Computed values

At the DFT-r2SCAN level, ZnAuZrMg (No. 216) shows an average volume per atom of 18.1 Å3/atom. According to DFT-r2SCAN, ZnNb5 (No. 189) has a min. optical phonon freq. at Γ (imag. as negative) of -89.96 cm⁻¹.